Computed values

Task: estimate the PBEsol result for Lu (P63/mmc) (+3% biaxial strain in the (11-20) plane).
Answer: lowest ω_opt(Γ) (< 0 if imaginary) 67.06 1/cm, electron-phonon coupling strength λ 0.598 and conduction-electron mean free path at 300 K 2.384 nm
Experimentally, unstrained Lu (P63/mmc) has an electron–phonon coupling constant of 0.31.

Q: What does r2SCAN give for BiPb₂Sr (P4/mmm) (-1.6% equibiaxial strain in (110)) (remark: without LO-TO splitting)?
A: The top zone-centre optical mode is 131 1/cm.